DFT results

Crystal & Symmetry & Theory & Remark & Enthalpy of formation [eV/atom] \\
\hline
Mo$_{3}$P$_{2}$ & P4/mbm, #127 & rev-vdW-DF2 & doubtful: it includes the strain energy of another functional's geometry & -0.3 \\
KVHFCl2 & Pmmm & optB88-vdW & doubtful: it includes the strain energy of another functional's geometry & -1.8 \\